First-principles data

Within DFT-r2SCAN, the (110) Heusler Co2NbAl surface (slab: large) is found to have an adsorption energy of H by r2SCAN of -1.00 eV, an adsorption energy of N by r2SCAN of -2.14 eV and an adsorption energy of H less that of N by r2SCAN of 1.15 eV.
SrCu9Al4 (I4/mcm) (slab: large) was studied in DFT-r2SCAN, where its adsorption energy of H by r2SCAN equals -0.44 eV.
The (001) surface of PtCd (Pmma) was studied in DFT-r2SCAN, where its adsorption energy of H by r2SCAN equals -0.52 eV, its adsorption energy of S by r2SCAN equals -1.06 eV and its adsorption energy of H less that of S by r2SCAN equals 0.54 eV.
orthorhombic MgCuZn (Imma, no. 74) (slab: large) was studied in DFT-r2SCAN, where its adsorption energy of H by r2SCAN equals -0.33 eV, its adsorption energy of CH3 by r2SCAN equals 0.62 eV and its adsorption energy of H less that of CH3 by r2SCAN equals -0.96 eV.
Within DFT-r2SCAN, the (103) tetragonal Mn2FeGa3 surface (P4/mmm, no. 123) (slab: large) is found to have an adsorption energy of H by r2SCAN of -0.31 eV.
the (001) monoclinic HgZn4Ga16Ge3As24 surface (P2, no. 3) was studied in DFT-r2SCAN, where its adsorption energy of H by r2SCAN equals -0.65 eV, its adsorption energy of O by r2SCAN equals 0.82 eV and its adsorption energy of H less that of O by r2SCAN equals -1.47 eV.
the (001) orthorhombic ScTi2N3 surface (Immm, no. 71) (slab: large) was studied in DFT-r2SCAN, where its adsorption energy of H by r2SCAN equals 0.22 eV.
Within DFT-r2SCAN, the (0001) rhombohedral Li2TiB4 surface (R-3m, no. 166) (slab: large) is found to have an adsorption energy of H by r2SCAN of 0.22 eV, an adsorption energy of CH3 by r2SCAN of 0.95 eV and an adsorption energy of H less that of CH3 by r2SCAN of -0.73 eV.
the (001) triclinic Co4Ge3As surface (P-1, no. 2) was studied in DFT-r2SCAN, where its adsorption energy of H by r2SCAN equals -0.39 eV, its adsorption energy of S by r2SCAN equals -1.13 eV and its adsorption energy of H less that of S by r2SCAN equals 0.75 eV.
Within DFT-r2SCAN, the (31-1) surface of Ni5Zn3Al2 (C2/m) (slab: large) is found to have an adsorption energy of H by r2SCAN of -0.62 eV, an adsorption energy of CH3 by r2SCAN of 0.59 eV and an adsorption energy of H less that of CH3 by r2SCAN of -1.20 eV.
the (001) monoclinic KTi2S4 surface (P21/m, no. 11) (slab: large) was studied in DFT-r2SCAN, where its adsorption energy of H by r2SCAN equals 0.73 eV.
Within DFT-r2SCAN, the (01-14) trigonal Y2Zr4C3N3 surface (P3m1, no. 156) is found to have an adsorption energy of H by r2SCAN of -1.11 eV.